Computed values

AM05 predicts that a (101̄0)-oriented rhombohedral Zr₂BC surface in R3̄m, no. 166 (thickness t = 4.8 Å) has a specific surface energy of 2.77 J m⁻².

vdW-DF-C09 gives a (1 0 0)-oriented tetragonal TiBrCl surface in P4/nmm, no. 129 (thickness t = 11.0 Å) (remark: doubtful: it includes the strain energy of another functional's geometry) a specific surface energy of 0.36 J m⁻².

DFT-PBEsol gives a (1 1 0)-oriented zinc-blende CdSe surface in F4̄3m, no. 216 (thickness t = 8.6 Å) a specific surface energy of 0.33 J m⁻².

PET-MAD-S 1.6 (machine-learned potential) predicts that a (1 0 0)-oriented monoclinic Pd₂PtCo₃O₆ surface in C2/m, no. 12 (thickness t = 12.7 Å) has a specific surface energy of 2.66 J m⁻².

DFT-PBEsol gives a (1 0 0)-oriented orthorhombic ordered Zr₀.₅Ti₀.₅Si surface in Pmn2₁, no. 31 (thickness t = 9.2 Å) a specific surface energy of 2.08 J m⁻².

DFT-PBEsol predicts that the (11-20) surface of ferroelectric LiTaO3 in R3c (10.3 Å film) has a specific surface energy of 1.34 J m⁻².

SCAN predicts that a (1 1 0)-oriented zinc-blende HgTe surface (thickness t = 4.7 Å) (remark: doubtful: it includes the strain energy of another functional's geometry) has a specific surface energy of 0.12 J m⁻².

DFT-PBE gives a (0 0 1)-oriented rock-salt HfN surface in Fm3̄m, no. 225 (thickness t = 6.8 Å) a specific surface energy of 1.44 J m⁻².

PET-OMat-S (machine-learned potential) predicts that a (1 0 0)-oriented orthorhombic LaScAl₂O₆ surface in Imm2, no. 44 (thickness t = 5.3 Å) (remark: doubtful: the cells may differ in a second way, such as a distortion that only some of them made, so their differences needn't come from the stated change) has a specific surface energy of 1.00 J m⁻².

PBE+D3(BJ) gives a (0 1 0)-oriented orthorhombic MgGeAs₂ surface in Pna2₁, no. 33 (thickness t = 4.2 Å) (remark: doubtful: it includes the strain energy of another functional's geometry) a specific surface energy of 0.68 J m⁻².

SCAN predicts that a (101̄0)-oriented rhombohedral PbCdS₂ surface in R3̄m, no. 166 (thickness t = 6.9 Å) (remark: doubtful: it includes the strain energy of another functional's geometry) has a specific surface energy of 0.52 J m⁻².

DFT (LDA) gives a (112̄0)-oriented trigonal ordered W₀.₅Mo₀.₅N surface in P3m1, no. 156 (thickness t = 8.7 Å) (remark: doubtful: it includes the strain energy of another functional's geometry) a specific surface energy of 1.84 J m⁻².

DFT-r2SCAN predicts that a (1 1 0)-oriented orthorhombic PdNiGeSi surface in Pmm2, no. 25 (thickness t = 7.0 Å) (remark: doubtful: it includes the strain energy of another functional's geometry) has a specific surface energy of 0.82 J m⁻².

DFT-PBEsol predicts that a (0 1 0)-oriented orthorhombic MnFeP₂ surface in Pmn2₁, no. 31 (thickness t = 15.5 Å) has a specific surface energy of 2.97 J m⁻².

DFT-PBE gives a (112̄0)-oriented rhombohedral Pb₄SnSeTe₄ surface in R3m, no. 160 (thickness t = 4.6 Å) a specific surface energy of 0.16 J m⁻².

PBE+D3 gives a (1 1 0)-oriented zinc-blende AlN surface (thickness t = 9.3 Å) a specific surface energy of 2.76 J m⁻².